Simulation summary

Cu$_{3}$VSeS$_{3}$ (space group R3m) by GGA-PBEsol (remark: doubtful: it includes the strain energy of another functional's geometry) -> energy of mixing from Cu3VS4 and Cu3VSe4 in the P-43m structure -2.322 meV/atom